LAK on r2SCAN geometries run on substitutionally Si-doped MgZnO2 (Pmc21, 6.25% of Mg sites, 1.3×10²¹ cm⁻³), ordered alloy, periodically repeated neutral dopants, lattice constants fixed at the undoped r2SCAN values, no SOC (remark: the same calculation in HSE06 missed its lab check) finished: calculated change in the gap between the host-like VBM and CBM on doping = -0.113 eV
HSE06 run on low quartz (SiO2), C-C pair (C_O–C_O), global-minimum configuration found for each charge state (remark: the supercell may bias an open shell's anisotropy; depends on the cell's size; not checked against measurements) finished: P_min (q = -1, EF at VBM), lowest principal value of the elastic dipole tensor Pij (P > 0 for expansion) = -10.6 eV, intermediate principal value of the elastic dipole tensor (positive = expansive) for charge state -1, Fermi level at the VBM = -1.3 eV, largest principal value of the elastic dipole tensor in charge state -1 with the Fermi level at the VBM (positive for lattice expansion) = 2.8 eV
HSE06 on r2SCAN geometries run on amorphous ternary oxide containing indium and zinc in a mole ratio of 1 to 2, O atom (bonded to 2 In and 2 Zn at 1.90 to 2.42 Å), pristine structure from quench run 7 (remark: such values missed their lab check; a learned potential made the glass) finished: C_Q(¹⁷O) = -2.38 MHz
r2SCAN+rVV10//rev-vdW-DF2 run on CH2CCH* dissociating to CH2CC* + H* on Al/Cu-terminated η2-CuAl(001) (b < c < a) (remark: the same calculation in rev-vdW-DF2 missed its lab check) finished: Ea from the adsorbed reactant = 1.32 eV
PBE0-D3(BJ)/SMD//B3LYP-D4 run on cleavage of the Si–N bond in the cluster model Si(OSiH3)3–NHSiH3 of silicon oxynitride by HF with H3PO4 in water, explicit solvation by 3 extra waters, 1 molar etchant in preassociated form, associative channel (remark: this method missed its lab check; the change with temperature is unreliable; ωB97M-V's Si-N barriers are far below those from measured etch rates) finished: per-bond log10 TST rate (rate in s⁻¹) for 1 M preassociated etchant at T = 80 °C = 2.3, per-bond log10 TST rate (rate in s⁻¹) for 1 M preassociated etchant at T = 160 °C = 2.2
ωB97X-D3(BJ) run on gas-phase reaction MoO2(acac)2 + Si(NH2)3 → MoO(acac)2 + Si(O)(NH2)3, second reactant: a molecular model of a K centre, which is a threefold Si with an unpaired electron; surface modeled: silicon nitride; acac: acetylacetonate (remark: the pair has a much lower bound form, so the molecule may stay on the site instead) finished: entropy of reaction at 298 K and 1 bar = 3.5 J/(mol K), reaction zero-point energy change ΔE_ZPE = 1.0 kJ/mol
HSE06 run on O interstitial in an amorphous Ga-Zn mixed oxide (Ga:Zn = 1:2 by moles of metal), site stable as a peroxide ion at charge 0, where one O sits 1.96 Å from Zn and 1.98 Å from Ga and the other 1.89 Å from Ga and 2.08 Å from Zn (remark: a learned potential made the glass; not checked against measurements, and a related check on crystals missed; the RPA puts such levels lower in energy; one site in one model) finished: (0/−2) charge transition level below the CBM = 1.66 eV
r2SCAN+rVV10 run on clean Ge-terminated Si(001)-(2×1), neutral S atom on Si's site, lateral cell area of 2.36 nm² (remark: includes a rearrangement of the surface) finished: average S–host bond length, fourth atomic layer, beneath a dimer row = 2.30 Å
r2SCAN+rVV10 run on O3≡Ge• dangling bond near the GeO2/Ge(001) interface, 3.7 Å into the amorphous GeO2 from interface 2, total charge 0, reaction: Ge-H + HCl → Ge-Cl + H2 (remark: one path at one site in one model; an end point may not be fully relaxed; not checked against measurements) finished: ETS − EFS = 2.01 eV
ωB97M-V/SMD//B3LYP-D4 with no outer waters run on the aqueous conversion of [ReO3(H2PO4)(H2O)2] (distorted octahedral, singlet, ligand bound by 1 phosphoryl O, protonated at phosphoryl O ×2) to [ReO3(H3PO4)(OH)] (trigonal bipyramidal, singlet, ligand bound by 1 phosphoryl O, protonated at phosphoryl O ×3), balanced by liquid water; ligand, in any protonation state: phosphate (remark: not checked against measurements) finished: standard-state Gibbs free energy change (25 °C) = -5.6 kJ/mol
r2SCAN-D4//ωB97X-D3(BJ) run on gas-phase dissociative ionization e⁻ + Hf(vinyl)(NMe2)3 → Hf(NMe2)3⁺ + C2H3 + 2 e⁻ (remark: not checked against measurements) finished: thermochemical onset at 0 K = 8.88 eV
a mean-field microkinetic model on rev-vdW-DF2 (worse than guessing on published processes) run on ruthenium thermal ALD on Ru(10-11), metal precursor dicarbonyl(cyclopentadienyl)(ethyl)ruthenium(II), co-reactant HCOOH, doses: 10 Pa for 2 s then 100 Pa for 10 s, with 5 s purges (remark: this model missed its lab check; the model has no sink for the precursor's carbon, so any that stays limits growth; rests on which adsorbates are assumed to crowd each other; the precursor may go on decomposing, so the real window may end far lower; the film may be impure) finished: ALD window lower temperature limit, 50–400 °C scan = 350 °C